Compound & System & Functional & Remark & Result \\
\hline
H interstitial at SiO₂/polar GaN interfaces & 4.8 Å inside GaN from interface 2, where its N face (000-1) meets SiO₂, charge +1 geometry bonded to 1 N, charge -1 geometry bonded to 3 Ga & HSE06 & one site in one model; a metastable level; this method missed its lab check & defect level above the GaN VBM for a change of charge from 0 to -1 with atoms frozen in the initial-state geometry 2.94 eV; relaxation energy after the vertical transition from charge 0 to -1 1.09 eV; defect level above the GaN VBM for a change of charge from -1 to 0 with atoms frozen in the initial-state geometry 0.99 eV; relaxation energy after the vertical transition from charge -1 to 0 0.86 eV; 1D configuration coordinate offset ΔQ, charge states 0/-1 2.2 amu^½ Å \\
an O vacancy near the interface of Al2O3 on GaN(0001) & 4.8 Å into the amorphous Al2O3 from interface 1, the Ga face, (0001), of GaN against Al2O3, at a site bonded to 3 Al & HSE06 & one site in one model; a metastable level; not converged with the cell's size; a lower structure may be missing; this method missed its lab check; includes rebonding & defect level above the GaN VBM for a change of charge from +1 to +2 with atoms frozen in the initial-state geometry -0.24 eV; relaxation energy after the vertical transition from charge +1 to +2 2.76 eV; 1D configuration coordinate offset ΔQ, charge states +2/+1 17.2 amu^½ Å \\
missing nitrogen atom near the interface of Al₀.₂₅Ga₀.₇₅N coherently grown on GaN(0001) & Al₀.₂₅Ga₀.₇₅N side of interface 1, which is the Ga-polar (0001) face of GaN, 6.0 Å in, 1 Al + 3 Ga nearest neighbours & HSE06 & one site in one model; a metastable level; this method missed its lab check & defect level above the GaN VBM for a change of charge from +2 to +1 with atoms frozen in the initial-state geometry 1.51 eV; relaxation energy after the vertical transition from charge +2 to +1 1.00 eV; 1D configuration coordinate offset ΔQ, charge states +2/+1 3.4 amu^½ Å \\